{"compound": "cubic GeSn5N8", "space_group": "No. 216", "method": "LDA", "remark": "doubtful", "m_h* (harmonic average over directions) [m_e]": 0.762}
{"compound": "ferroelectric LN", "space_group": "No. 161", "system": "[1-100] axis strained uniaxially by -3%", "method": "r2SCAN+D3(BJ)", "m_h* (harmonic average over directions) [m_e]": 1.881}
{"compound": "ZB gallium(III) arsenide", "system": "+3% [110]/[001] shear strain", "method": "GGA-PBEsol", "m_h* (harmonic average over directions) [m_e]": 0.064, "elastic strain energy [meV atom⁻¹]": 3.518, "shear stress component [GPa]": 1.651, "lab value": "unstrained GaAs (F-43m): hole mass 0.5 m_e (averaged)"}
{"compound": "hexagonal NbAlC2", "space_group": "No. 186", "method": "GGA-PBE", "m_h* (harmonic average over directions) [m_e]": 0.747, "isotropic shear modulus μ (Hill approximation) [GPa]": 64.00, "polycrystalline Young's modulus (Hill) [GPa]": 169.3, "elastic stiffness c11 [GPa]": 263.3, "elastic stiffness c12 [GPa]": 125.8}
{"compound": "orthorhombic GeSi2O6", "space_group": "No. 21", "method": "vdW-DF-cx", "remark": "doubtful", "m_h* (harmonic average over directions) [m_e]": 2.646}
{"compound": "orthorhombic CrMoO6", "space_group": "No. 38", "method": "rev-vdW-DF2", "m_h* (harmonic average over directions) [m_e]": 1.540}
{"compound": "cubic BiTiBaNaO6", "space_group": "No. 216", "system": "P = 12 GPa", "method": "GLLB-SC", "remark": "doubtful", "m_h* (harmonic average over directions) [m_e]": 1.520}
{"compound": "tetragonal TaBiSr2O6", "space_group": "No. 87", "method": "GGA-PBE", "m_h* (harmonic average over directions) [m_e]": 0.449}
{"compound": "orthorhombic HgCsSbSe3", "space_group": "No. 36", "system": "-1% biaxial strain parallel to (100)", "method": "LDA", "m_h* (harmonic average over directions) [m_e]": 0.403, "elastic strain energy [meV atom⁻¹]": 0.827, "mean in-plane stress (negative in compression) [GPa]": -0.420}
{"compound": "cubic PtZrGe", "space_group": "No. 216", "method": "GGA-PBE", "m_h* (harmonic average over directions) [m_e]": 0.375, "isotropic shear modulus μ (Hill approximation) [GPa]": 59.62, "polycrystalline Young's modulus (Hill) [GPa]": 157.3, "elastic stiffness c11 [GPa]": 203.5, "elastic stiffness c12 [GPa]": 115.4}
{"compound": "Sr2HgB2O6", "space_group": "R-3m", "system": "-3% biaxial strain in the (0001) plane", "method": "GGA-PBEsol", "remark": "doubtful", "m_h* (harmonic average over directions) [m_e]": 1.159}
{"compound": "rhombohedral BiNa2SbO6", "space_group": "No. 146", "method": "GGA-PBE", "remark": "doubtful", "m_h* (harmonic average over directions) [m_e]": 6.258}
{"compound": "YScAl2O6", "space_group": "R3", "method": "GGA-PBEsol", "remark": "doubtful", "m_h* (harmonic average over directions) [m_e]": 1.792}
{"compound": "triclinic CHfSiO6", "space_group": "No. 1", "method": "GGA-PBEsol", "m_h* (harmonic average over directions) [m_e]": 2.574}
{"compound": "monoclinic CdPbSe2", "space_group": "No. 8", "method": "r2SCAN+rVV10", "m_h* (harmonic average over directions) [m_e]": 0.734}
{"compound": "monoclinic H2CdSnO4", "space_group": "No. 6", "method": "mBJ", "remark": "doubtful", "m_h* (harmonic average over directions) [m_e]": 2.537}
{"compound": "rutile magnesium difluoride", "space_group": "No. 136", "system": "[110] axis strained uniaxially by +1.6%", "method": "PBEsol+D3", "m_h* (harmonic average over directions) [m_e]": 2.940, "elastic strain energy [meV atom⁻¹]": 1.294, "axial stress under uniaxial loading (tensile positive) [GPa]": 2.942}
{"compound": "GeBiSbTe4", "system": "two-dimensional crystal, uniaxially strained in-plane by +4%, normal to a shortest lattice vector, remaining dimensions unchanged", "method": "GGA-PBE", "m_h* (harmonic average over directions) [m_e]": 0.542, "elastic strain energy [meV atom⁻¹]": 8.939, "uniaxial stress (tension positive) [N/m]": 3.123}
{"compound": "beta-trisilicon tetranitride", "space_group": "No. 176", "system": "-2% biaxial strain parallel to (10-10)", "method": "GGA-PBE", "m_h* (harmonic average over directions) [m_e]": 1.045, "elastic strain energy [meV atom⁻¹]": 12.41, "mean in-plane stress (negative in compression) [GPa]": -9.525}
{"compound": "SnGeSSe", "system": "two-dimensional crystal, -1% uniaxial strain along the shortest lattice vector", "method": "GLLB-SC", "m_h* (harmonic average over directions) [m_e]": 0.189}
{"compound": "orthorhombic InYBa2Se5", "space_group": "No. 36", "system": "+0.5% biaxial strain parallel to (001)", "method": "LDA", "m_h* (harmonic average over directions) [m_e]": 0.476}
{"compound": "orthorhombic disodium disilicate (Na2Si2O5)", "space_group": "No. 37", "system": "+0.5% biaxial strain parallel to (001)", "method": "r²SCAN", "remark": "doubtful", "m_h* (harmonic average over directions) [m_e]": 3.878}
{"compound": "trigonal ZrSi5C6", "space_group": "No. 156", "method": "SCAN", "remark": "doubtful", "m_h* (harmonic average over directions) [m_e]": 0.580}
{"compound": "tetragonal lithium indium ditelluride (LiInTe2)", "space_group": "No. 115", "method": "WC", "m_h* (harmonic average over directions) [m_e]": 0.292}
{"compound": "trigonal Sc3C2Br", "space_group": "No. 164", "system": "at the lattice parameters of Sc3C2Cl", "method": "r²SCAN", "remark": "doubtful", "m_h* (harmonic average over directions) [m_e]": 0.662}
{"compound": "orthorhombic AlB6N7", "space_group": "No. 42", "system": "P = 2 GPa", "method": "PBE+D3(BJ)", "m_h* (harmonic average over directions) [m_e]": 1.208}
{"compound": "SnGe3S4", "space_group": "Pm", "method": "rev-vdW-DF2", "m_h* (harmonic average over directions) [m_e]": 0.447}
{"compound": "titania(B)", "system": "[010] axis strained uniaxially by -2%", "method": "GFN1-xTB (tight binding)", "m_h* (harmonic average over directions) [m_e]": 2.806, "elastic strain energy [meV atom⁻¹]": 2.405, "axial stress under uniaxial loading (tensile positive) [GPa]": -3.692, "lab value": "unstrained TiO2 (anatase, I41/amd): hole mass 0.8 m_e (298 K)"}
{"compound": "monoclinic Al3In2As4Sb", "space_group": "No. 8", "system": "at the lattice parameters of Ga2Al3As4Sb", "method": "LDA", "m_h* (harmonic average over directions) [m_e]": 0.172}
{"compound": "trigonal SnZr2SrBa2O9", "space_group": "No. 156", "method": "GGA-PBE", "remark": "doubtful", "m_h* (harmonic average over directions) [m_e]": 1.199}
{"compound": "rhombohedral AuNaC2N2", "space_group": "No. 148", "system": "-0.5% biaxial strain parallel to (0001)", "method": "r²SCAN", "remark": "doubtful", "m_h* (harmonic average over directions) [m_e]": 0.405}
{"compound": "monoclinic AlIn3N4", "space_group": "No. 6", "method": "PBEsol+D3(BJ)", "m_h* (harmonic average over directions) [m_e]": 0.198}